Formula & Case & Method & Charge of the central W in Knizia's intrinsic atomic orbital scheme [e] & IAO charge on the leaving N [e] \\
\hline
transition state in the aqueous cleavage of the W-N bond of WO2(OH)-NHWO2OH (a cluster model of the oxidised surface of a nitride of W) by OH⁻ & 3 further explicit waters, etchant at 1 mol/L, hydrolysis; at this point: W-N breaks & ωB97M-V/SMD//B3LYP-D4 & 2.07 & -0.95 \\